Calculated properties

Ba2Pt4Ga3Ge (space group P-4m2)
functional: r2SCAN
Ba 5d contribution to N(E_F) in states per eV per Ba atom: 0.50
Pt 5d contribution to N(E_F) in states per eV per Pt atom: 0.34
Ga 4s contribution to N(E_F) in states per eV per Ga atom: 0.088
Ga 4p contribution to N(E_F) in states per eV per Ga atom: 0.46
Ge 4s contribution to N(E_F) in states per eV per Ge atom: 0.027
Ge 4p contribution to N(E_F) in states per eV per Ge atom: 0.77